First-principles data

Crystal & Symmetry & Case & Method & Remark & Result \\
\hline
initially bare Cu(111), after adding 9.1 Cl per nm² & - & one impact of a neutral 35 eV Ar atom, incident along the normal, aimed at a point 0.1 Å from the middle of the widest gap between the top atoms, on a line that passes 0.09 Å from Cu 0.5 Å below the top and 1.39 Å from Cu 2.5 Å below the top, slab at 0 K & r2SCAN molecular dynamics & not checked against measurements; the adsorbed layer starts crowded, so much of this may come from its strain's release; collision chains can meet their periodic images in this cell; one trajectory, not a mean & count of broken slab bonds among the remaining atoms after relaxation 16; number of bonds newly made in the slab between the atoms left, after relaxation 10 \\
iridium (Ir) & Fm-3m, #225 & cleavage fracture on (110) planes, cut between atomic planes 1.36 Å apart & r2SCAN & - & number of broken bonds per unit area 57.4 per nm²; longitudinal elastic constant normal to the plane 721 GPa \\
amorphous In-Ga-Zn oxide (In:Ga:Zn = 2:3:1) & - & O atom (bonded to 2 In and 1 Ga; 2.44 Å from the defect) at interstitial H (charge +1; as a hydroxyl; nearest metals Ga at 2.4 Å, Ga at 2.5 Å, Ga at 3.2 Å, Ga at 3.2 Å and In at 3.5 Å) & LAK on r2SCAN geometries & such values missed their lab check; a learned potential made the glass; includes a lasting rearrangement of the glass & oxygen-17 quadrupolar coupling C_Q 6.18 MHz \\
amorphous InGaZnO4 of low density (5.24 g/cm³) & - & O atom (bonded to 2 In and 1 Zn; 3.96 Å from the defect) at interstitial H (charge +1; as a hydroxyl; nearest metals Ga at 2.4 Å, Ga at 2.6 Å, In at 2.8 Å, In at 3.1 Å and Zn at 3.3 Å) & r2SCAN & not checked against measurements; a learned potential made the glass; includes a lasting rearrangement of the glass; without the cell's charged background, about 0.2 eV higher per unit of positive charge; with the core hole its sign may differ & initial-state ΔBE(O 1s) vs. the O mean in the defect-free film -0.09 eV; initial-state O 1s core-level shift (CLS) from the same atom's binding energy in the pristine structure -0.10 eV \\